compound & space group & system & theory & remark & result \\
\hline
CdCl2-type nickel chloride & - & - & LDA & without LO-TO splitting & highest Γ-point phonon frequency 277 1/cm \\
ordered W$_{0.5}$Mo$_{0.5}$Se$_2$ & P-6m2 & - & rev-vdW-DF2 & - & calculated density 8.021 g cm⁻³; mean NN distance 2.543 Å; cell parameter a 3.302 Å; length of lattice vector c 13.06 Å; average distance from the W site to its 6 nearest neighbors 2.546 Å \\
Al1 Ga1 P1 Sb1 & Cm & - & PBE+D3(BJ) & doubtful: it includes the strain energy of another functional's geometry & formation energy from the elements -0.22 eV per atom \\
TaTeSe & - & sheet, +0.8% uniaxial strain in its plane, at right angles to a shortest lattice vector & PBEsol & - & N(E) within ~0.2 eV of E$_F$ 0.889 states/eV per atom; E$_{strain}$ 0.381 meV/atom; uniaxial stress as force per unit width (positive for tension) 0.699 N/m \\
CdBeSeTe & P3m1 & - & PBEsol & - & calculated density 5.452 g cm⁻³; mean NN distance 2.458 Å; cell parameter a 4.063 Å; length of lattice vector c 6.987 Å; average distance from the Be site to its 4 nearest neighbors 2.417 Å \\
Hg1 Mg1 Te3 Zn1 & Cm & - & PBEsol & - & average volume per atom 31.9 Å³/atom \\
Br6 Cs1 Li1 Pb2 & P4/mmm & - & PBEsol & - & calculated density 4.282 g cm⁻³; mean NN distance 3.148 Å; cell parameter a 5.849 Å; length of lattice vector c 11.72 Å; average distance from the Li site to its 12 nearest neighbors 4.036 Å \\
IrCo3Si4 & R3 & - & SevenNet-0 (machine-learned potential) & - & G$_{VRH}$ 70.26 GPa; VRH-averaged elastic modulus E 189.2 GPa; C$_{11}$ 284.7 GPa; C$_{12}$ 155.5 GPa; C$_{13}$ 161.1 GPa; C$_{33}$ 325.9 GPa \\
half-Heusler GdNiBi & - & - & MACE-MPA-0 (machine-learned potential) & - & G$_{VRH}$ 47.55 GPa; VRH-averaged elastic modulus E 122.0 GPa; C$_{11}$ 177.3 GPa; C$_{12}$ 51.34 GPa; C$_{44}$ 39.36 GPa; polycrystalline Poisson's ratio ν (Hill average) 0.282 \\
Ga1 Ge2 S5 Sb1 & - & 2D slab, lattice parameters set to ScGe$_2$SbS$_5$ values & AM05 & doubtful & CBM depth below vacuum 4.60 eV \\
Ca2SbNbO6 & P4/mmm & - & BLYP & - & formation energy from the elements -2.36 eV per atom \\
Sn2Ge3SiN8 & Cm & - & PBE & doubtful: it includes the strain energy of another functional's geometry & formation energy from the elements 0.05 eV per atom \\